{"formula": "TmMg5Ir4", "sg": "P4/m", "xc": "DFT-r2SCAN", "formation energy [eV/atom]": -0.48}
{"formula": "K4MnCl6", "sg": "#229", "xc": "r2SCAN+U", "formation energy [eV/atom]": -2.04}